DFT results

Formula	Case	Theory	Remark	Result
free-standing (110) slab of polar orthorhombic (Pca21) HfO<sub>2</sub> with 8 cation layers	polar axis ∥ c, surface O-to-F exchange (2 F per O) at a coverage of 2 exchanged O per 36 Å² on each face	r²SCAN+rVV10	not checked against measurements	layer-averaged cation Bader charge (cation layer 1 from the surface, mean of top and bottom) 2.70 e; layer-averaged cation Bader charge (cation layer 2 from the surface, mean of top and bottom) 2.67 e; layer-averaged cation Bader charge (cation layer 3 from the surface, mean of top and bottom) 2.66 e; layer-averaged cation Bader charge (cation layer 4 from the surface, mean of top and bottom) 2.66 e
free-standing (101) slab of tetragonal (P42/nmc) ZrO<sub>2</sub> with 5 cation layers	orientation given for a 3.6 × 3.6 × 5.2 Å bulk cell, each surface carrying 3 adsorbed NH<sub>3</sub> per 45 Å²	r²SCAN+rVV10	not checked against measurements; it may have no barrier to the lower form; only metastable	layer-averaged cation Bader charge (cation layer 1 from the surface, mean of top and bottom) 2.67 e; layer-averaged cation Bader charge (cation layer 2 from the surface, mean of top and bottom) 2.68 e; layer-averaged cation Bader charge (cation layer 3 from the surface, mean of top and bottom) 2.68 e
free-standing (110) slab of tetragonal (P42/nmc) Hf<sub>0.5</sub>Zr<sub>0.5</sub>O<sub>2</sub> with 12 cation layers	indices in the a, b, c = 3.6, 3.6, 5.2 Å setting, Hf/Zr alternating plane by plane, adsorbate-free	r²SCAN+rVV10	not checked against measurements; it may have no barrier to the lower form; only metastable	layer-averaged cation Bader charge (cation layer 1, numbered from the side with the higher vacuum level) 2.59 e; layer-averaged cation Bader charge (cation layer 2, numbered from the side with the higher vacuum level) 2.66 e; layer-averaged cation Bader charge (cation layer 3, numbered from the side with the higher vacuum level) 2.68 e; layer-averaged cation Bader charge (cation layer 4, numbered from the side with the higher vacuum level) 2.68 e; layer-averaged cation Bader charge (cation layer 5, numbered from the side with the higher vacuum level) 2.68 e; layer-averaged cation Bader charge (cation layer 6, numbered from the side with the higher vacuum level) 2.68 e